{"formula": "adsorbate-free buckled-dimer Si(100)-p(2×2) surface", "case": "one impact of a neutral 50 eV Ar atom, incident along the normal, on a line that passes 1.31 Å from Si 0.7 Å below the top and 0.90 Å from Si 1.4 Å below the top, slab at 0 K, depths below the host's highest atom, negative above it", "xc": "r²SCAN molecular dynamics", "remark": "the slab is thin for this impact; one trajectory, not a mean", "projectile depth position (t = 0.8 fs) [Å]": -2.82, "projectile depth position (t = 5 fs) [Å]": -2.17, "projectile depth position (t = 9.2 fs) [Å]": -1.52, "projectile depth position (t = 13.5 fs) [Å]": -0.87, "projectile depth position (t = 17.9 fs) [Å]": -0.23, "projectile depth position (t = 23.2 fs) [Å]": 0.40}
{"formula": "amorphous Al₂O₃ with fluorine, reconstructed", "case": "one impact of a neutral 25 eV Ar atom, incident along the normal, aimed at a point 0.1 Å from the highest atom, which is F, on a line that passes 0.07 Å from F 1.3 Å above the top and 0.98 Å from Al at the top, slab at 0 K, depths below the host's highest atom, negative above it", "xc": "r²SCAN molecular dynamics", "remark": "one trajectory, not a mean; a learned potential made the glass", "projectile depth position (t = 1.2 fs) [Å]": -4.54, "projectile depth position (t = 7.1 fs) [Å]": -3.89, "projectile depth position (t = 13 fs) [Å]": -3.25, "projectile depth position (t = 20.5 fs) [Å]": -2.58, "projectile depth position (t = 39.8 fs) [Å]": -1.94, "projectile depth position (t = 67 fs) [Å]": -1.32}
{"formula": "β-Si₃N₄(0001) with 6.0 NH₂ and 6.0 NH per nm² and a NH₂-for-F exchange density of 4.0 nm⁻²", "case": "one impact of a neutral 50 eV Ar atom, incident along the normal, on a line that passes 1.43 Å from F 0.2 Å below the top and 1.64 Å from H 0.8 Å below the top, slab at 0 K, depths below the host's highest atom, negative above it", "xc": "r²SCAN molecular dynamics", "remark": "one trajectory, not a mean", "projectile depth position (t = 33.7 fs) [Å]": 0.99, "projectile depth position (t = 74.9 fs) [Å]": 1.94, "projectile depth position (t = 164.5 fs) [Å]": 2.83, "projectile depth position (t = 238.1 fs) [Å]": 2.22, "projectile depth position (t = 312.4 fs) [Å]": 0.61}
{"formula": "Si₀.₅Ge₀.₅(100)-(2×1):Cl surface with one Cl bonded to each dimer atom", "case": "one impact of a neutral 5 eV H atom, incident along the normal, on a line that passes 0.53 Å from Cl 2.0 Å above the top and 1.22 Å from Ge at the top, slab at 0 K, depths below the host's highest atom, negative above it", "xc": "r²SCAN molecular dynamics", "remark": "one trajectory, not a mean", "projectile depth position (t = 11.4 fs) [Å]": -2.91, "projectile depth position (t = 13.5 fs) [Å]": -3.03, "projectile depth position (t = 17.7 fs) [Å]": -3.32, "projectile depth position (t = 19.8 fs) [Å]": -3.50, "projectile depth position (t = 21.9 fs) [Å]": -3.70, "projectile depth position (t = 26.1 fs) [Å]": -4.11}
{"formula": "bare Cu(111) surface", "case": "one impact of a neutral 50 eV Ar atom, incident at 55° from the normal, on a line that passes 1.03 Å from Cu at the top and 1.82 Å from Cu at the top, slab at 0 K, depths below the host's highest atom, negative above it", "xc": "r²SCAN molecular dynamics", "remark": "one trajectory, not a mean", "projectile depth position (t = 100.5 fs) [Å]": -4.32}